Simulation summary

TiTa3Si2 (Fmm2) (ion: Si, by: vacancy, directions: 1) was studied in r2SCAN (on a learned potential's structures, which DFT didn't relax again where its forces were small, with any size correction from that potential's own relaxations), where its migration barrier for Si by vacancies along the easiest path equals 1.36 eV.